formula	symmetry	case	theory	remark	E_form [eV/atom]	measured
alpha-B2O3	P3121	started as P3121	r2SCAN	-	-2.57	formation enthalpy -1272.8 kJ/mol (α (hexagonal), single crystal)
GaHf4Se8	F-43m	-	PBEsol	-	-1.16	-
Br3K2Tl	Immm	-	PET-OMat-S (machine-learned potential)	-	-1.58	-
Au5Ni4	C2/m	-	PBEsol	-	0.10	-
PtS2Se6Zr3	P2/m	-	r2SCAN+D3(BJ)	-	-1.26	-
Pt3S8W	C2/m	-	SOGGA	doubtful: it includes the strain energy of another functional's geometry	-0.38	-
NbO8Ti3	Cmmm	-	r2SCAN	-	-2.95	-
C10H10F2CdN6O2	P-1	-	HSE06+D3(BJ)	doubtful: it includes the strain energy of another functional's geometry	-0.37	-
CrRh6Ru2	C2/m	-	HSE06	-	0.11	-
C30H36Br2N2S4	P-1	-	r2SCAN+D3(BJ)	-	-0.10	-
FeS2Sc4Se	P2/m	-	LDA	doubtful: it includes the strain energy of another functional's geometry	-1.41	-
Ba2O6SnTi	P4/mmm	started as Pmm2	SCAN	-	-3.00	-
cubic perovskite LaNiO3	-	-	HSE06	-	-2.22	-
NaAlSiSe4	I-4	-	optB88-vdW	-	-0.82	-
potassium oxide (K2O)	P4_2/mnm	-	HSE06	doubtful: it includes the strain energy of another functional's geometry	-0.95	K2O (anti-fluorite, Fm-3m): formation enthalpy -86.4 kcal/mol, or -1.25 eV/atom (298 K)
CaPdBN	P4/nmm	-	r2SCAN	-	-1.06	-